Calculated properties

- InGaZnO₄ in the amorphous state, O atom (neighbours Ga at 1.91 Å (which has 4 O), Ga at 2.01 Å (4 O), Zn at 2.07 Å (5 O), In at 2.16 Å (5 O); 2.56 Å from the defect) at an O vacancy holding one H (charge +1; as H on metal; the missing O was bonded to 3 In and 1 Ga; nearest metals Ga at 1.9 Å, In at 2.2 Å, In at 2.4 Å, In at 2.6 Å and Ga at 3.6 Å): r²SCAN (remark: not checked against measurements; a learned potential made the glass; without the cell's charged background, about 0.2 eV higher per unit of positive charge; with the core hole its sign may differ) O 1s binding energy shift in the initial-state approximation, relative to the O mean in the pristine film 0.92 eV, O 1s binding energy shift without final-state effects, relative to the same atom in the absence of the defect 0.39 eV
- reaction Al(CH3)(Cp)* → Al(CH3)* + (Cp)* on Al/Rh-terminated RhAl(110): harmonic transition-state theory on rev-vdW-DF2 (remark: this method missed its lab check on barriers) log₁₀ of the forward rate constant kf (s⁻¹) at 200 °C 10.5, log₁₀ of the forward rate constant kf (s⁻¹) at 300 °C 11.0, log₁₀ of the forward rate constant kf (s⁻¹) at 400 °C 11.4, 300 °C reverse rate constant per site at unit coverages, log10(k/s⁻¹) 9.5
- C at the (112̄2)[11̄00] symmetric tilt boundary in hexagonal close-packed Ru, GB solute coverage = 1.06 atoms nm⁻²: RPBE (remark: the same calculation in r2SCAN missed its lab check) strongest-binding-site segregation energy, relative to the most stable site in bulk Ru (negative if bound) -0.79 eV
- clean (1̄11) face of HfO₂ in the monoclinic phase, F atom (in C5HF6O2; bonded to C; F-C 1.34 Å; one of 3 alike) of reacted hexafluoroacetylacetone (enol) (split into C5HF6O2 (on Hf) and H (on O)), at a coverage of 0.76/nm²: PBEsol ΔSCF on r²SCAN+rVV10 geometries (remark: not checked against measurements; other products may be lower) F 1s XPS chemical shift from F in the 1.34 Å F–C bond of gas-phase hexafluoroacetylacetone (Hhfac) -0.95 eV
- F-terminated α-cristobalite SiO₂(101) surface (4.9 F/nm²) after replacement of 1.2 O atoms per nm² with 2 F each, cell area 1.63 nm²: RPBE//r²SCAN+rVV10 surface-modification-induced change in vacuum level relative to the electrostatic potential at the slab center 0.06 eV
- S replacing Al at the coincidence interface between NiAl(110) and Ru(0001), interfacial solute density of one atom per 0.93 nm², 8:15 surface cells in coincidence at 30°, ruthenium layer strained by -0.2% and -2.2%: r²SCAN (remark: not checked against measurements; an idealized interface, with no sites tried inside the Ru) impurity segregation energy at the most favourable site with respect to a substitutional lattice site in bulk NiAl (negative = exothermic) -0.99 eV
- reaction Al(CH3CH(CH2)CH3)* + H* → Al* + CH3CH(CH3)CH3* on Al-terminated θ-CuAl2(001): harmonic transition-state theory on RPBE//rev-vdW-DF2 300 °C reverse rate constant per site at unit coverages, log10(k/s⁻¹) -3.9
- gaseous PtBr, name: platinum monobromide: ωB97M-V//ωB97X-D3(BJ) (remark: not checked against measurements; includes a large, rough spin-orbit shift) first vertical ionization energy 9.32 eV
- amorphous indium-gallium oxide (1:5 In:Ga), Ga atom (neighbours O at 1.82, 1.83, 1.85 and 1.92 Å; nearest metal Ga at 2.80 Å; 2.62 Å from the defect) at interstitial H (charge +1; as a hydroxyl; nearest metals Ga at 2.4 Å, Ga at 2.6 Å, In at 2.7 Å, Ga at 2.9 Å and Ga at 3.6 Å): HSE06 ΔSCF on r²SCAN geometries (remark: not checked against measurements; a learned potential made the glass; without the cell's charged background, about 0.2 eV higher per unit of positive charge) Ga 2p XPS binding energy shift vs. the mean over Ga atoms in the defect-free film 0.18 eV
- reaction of adsorbed Al(CH₃)₂ with adsorbed MoF₅ to form adsorbed Al(CH₃)₂F and MoF₄ on Mo(110): harmonic transition-state theory on r²SCAN+rVV10//rev-vdW-DF2 (remark: the same calculation in rev-vdW-DF2 missed its lab check on barriers; a pose with a barely broken bond is lower; only an estimate, as no saddle converged) 300 °C reverse rate constant per site at unit coverages, log10(k/s⁻¹) 4.5
- Ir(111), with a quarter layer of O in fcc hollows (2×2), C atom (in C10H28N5Ta; bonded to 3 H and N; one of 9 alike) of reacted Ta(NMe2)5 (split into C10H28N5Ta (on Ir and O) and 2 × H (on Ir)), coverage 0.98 per nm²: r²SCAN ΔSCF on r²SCAN+rVV10 geometries (remark: not checked against measurements; other products may be lower) C 1s core-electron binding energy shift ΔCEBE relative to C with 3 H and N as bonded neighbours in Ta(NMe2)5 vapour, after adding the work function of the surface without the adsorbate 0.68 eV, initial-state part of the C 1s shift (relative to C bonded to 3 H and N in gaseous Ta(NMe2)5, after adding the adsorbate-free surface's work function) 1.91 eV, final-state (screening) part of the C 1s shift (relative to C bonded to 3 H and N in gaseous Ta(NMe2)5, after adding the adsorbate-free surface's work function) -1.23 eV
- gas-phase reaction SiMe3(NEt2) + NH3 → SiMe3(NH2) + HNEt2: transition-state theory on r²SCAN-D4//PBE0-D3(BJ) (remark: not checked against measurements; the barrier from the reactants' complex may be much higher) common logarithm of the pseudo-unimolecular rate constant in s⁻¹ at 200 °C with the co-reactant at 100 Pa -12.9, common logarithm of the pseudo-unimolecular rate constant in s⁻¹ at 300 °C with the co-reactant at 100 Pa -10.3, common logarithm of the pseudo-unimolecular rate constant in s⁻¹ at 400 °C with the co-reactant at 100 Pa -8.5
- an O vacancy near the interface of amorphous Al2O3 on amorphous InGa3Zn2O8, 6.5 Å into the amorphous InGa3Zn2O8 from interface 2, at a site bonded to 1 Ga + 2 In + 1 Zn, Fermi level at the VBM of amorphous InGa3Zn2O8, against O2 molecules: r²SCAN (remark: one site in one model; not checked against measurements) ΔHf (q = +1) 3.18 eV, ΔHf (q = 0) 4.32 eV
- Si(111) slab with a single H atom adsorbed on every top-layer atom, band of the antisymmetric C-H stretch of CH3 bonded to C (6 modes per cell) at the reacting site after the step Si-H* + Hf(NEtMe)4 → Si-Hf(NEtMe)3* + HNEtMe, simulation cell of 1.2 nm²: r²SCAN+rVV10 (remark: the product may have lower forms) intensity-weighted average harmonic wavenumber 3091 cm-1, fundamental frequency in the Morse oscillator model 2962 cm-1, harmonic vibrational frequency upon H-to-D isotopic substitution 2289 cm-1
- a free-standing (011) film of 12 cation layers cut from antipolar orthorhombic (Pbca) ZrO2, indexed on a 10.1 × 5.3 × 5.1 Å cell, bare: r²SCAN+rVV10 (remark: not checked against measurements; the k-mesh can miss a band edge) average bulk-based EA of the two surfaces 2.49 eV
- titanium mononitride in Fm3̄m, cubic, Al on Ti's site at the top of the slip by 1/2[1-10] on (110): PBEsol on r²SCAN geometries (remark: not checked against measurements) ΔE_seg (site adjacent to the fault plane, nearest position, negative = segregation favored) 0.026 eV, segregation energy at the lowest-energy site near the fault (negative = bound) -0.059 eV